Calculated properties

We ran TASK on a vacancy on the Si site near the SiO$_{2}$-on-4H-SiC(11$\bar{2}$0) interface (at a depth of 5.3 Å in the 4H-SiC from interface 1, site bound to 4 C) (remark: one site in one model; the same calculation in HSE06 missed its lab check) and found that its ε(-1/-2) − E$_{VBM}$, 4H-SiC is 1.93 eV, its ε(-2/-3) − E$_{VBM}$, 4H-SiC is 2.41 eV and its ε(-3/-4) − E$_{VBM}$, 4H-SiC is 2.96 eV. When the C interstitial near the Al$_{2}$O$_{3}$/4H-SiC(0001) interface (4H-SiC(000$\bar{1}$)/a-Al$_{2}$O$_{3}$, C face, interface 2, 1.7 Å into a-Al$_{2}$O$_{3}$, with 1 Al + 2 O nearest neighbours in charge state 0 and 2 Al + 1 O in charge state -4) is calculated with r²SCAN (remark: one site in one model; a metastable level in HSE06; the glass itself may hold the carrier; includes a wider rearrangement of the stack; involves a charge that breaks a bond of the interface's own; the defect moves or rebonds away from this site; not converged with the cell's size; the same calculation in HSE06 missed its lab check), the ε(-2/-3) − E$_{VBM}$, 4H-SiC is 2.37 eV and the ε(-3/-4) − E$_{VBM}$, 4H-SiC is 2.21 eV.